Computed values

DD-PBE0 on HSE06 geometries run on diamond cubic Si in Fd-3m, Ge on Si's site next to interstitial Cu, charge 0, spin 1/2, about C2v symmetry, nucleus: Si with 3 Si at 2.35 to 2.38 Å, 1 Ge at 2.44 Å and 1 Cu at 2.45 Å, 2.45 Å from the atom with the most spin, mean of 2 alike (remark: probably depends on the cell's size) finished: net spin within the atom's Voronoi cell = 0.016 electrons
DD-PBE0 on HSE06 geometries run on 4H-SiC in P63mc, S on C's site next to vanadium (V, which isn't a vacancy) on Si's site, 4H polytype, charge +1, spin 1, on the quasi-cubic site of C and the quasi-cubic site of Si, about C3v symmetry, nucleus: Si with 4 C at 1.85 to 1.93 Å, 2.71 Å from the atom with the most spin, mean of 3 alike finished: net spin within the atom's Voronoi cell = 0.019 electrons
r2SCAN on HSE06 geometries run on ordered Hf0.5Zr0.5O2 in Pc, no. 7, Sr-Mg pair (Sr_Hf–Mg_Hf), polar orthorhombic phase, Hf and Zr in alternate (001) planes, charge -1, spin 1/2, about C1 symmetry, nucleus: O with 1 O at 1.33 Å, 1 Mg at 2.04 Å, 1 Sr at 2.42 Å and 1 Zr at 2.50 Å, 1.33 Å from the atom with the most spin (remark: this charge is never the stable one) finished: net spin within the atom's Voronoi cell = 0.414 electrons
DD-PBE0 on HSE06 geometries run on monoclinic ZrO2 in P21/c, Mn on Zr's site, charge +2, spin 1/2, about C1 symmetry, nucleus: Zr with 7 O at 2.03 to 2.33 Å, 3.94 Å from the atom with the most spin (remark: the ground state is unsure; may be spin-contaminated) finished: net spin within the atom's Voronoi cell = 0.021 electrons
HSE06 run on monoclinic HfO2 in P21/c, Y on Hf's site next to interstitial Li, charge -1, spin 1/2, about C1 symmetry, nucleus: Hf with 7 O at 2.05 to 2.23 Å, 3.31 Å from the atom with the most spin (remark: this charge is never the stable one) finished: net spin within the atom's Voronoi cell = 0.030 electrons, PAW-sphere s spin population of the atom = 0.001 electrons, d-orbital spin population in the atom's PAW sphere = 0.029 electrons
HSE06 run on hexagonal La2O3 in P-3m1, no. 164, Co-on-La substitution (Co_La), charge -2, spin 1, about C1 symmetry, nucleus: La with 7 O at 2.33 to 2.99 Å, 3.43 Å from the atom with the most spin, mean of 2 alike finished: net spin within the atom's Voronoi cell = -0.005 electrons, d-orbital spin population in the atom's PAW sphere = -0.002 electrons
DD-PBE0 on HSE06 geometries run on wurtzite AlN in P63mc, S on N's site next to Sc on Al's site, charge 0, spin 1/2, about Cs symmetry, nucleus: Al with 4 N at 1.84 to 1.91 Å, 3.1 Å from the atom with the most spin, mean of 2 alike finished: net spin within the atom's Voronoi cell = 0.035 electrons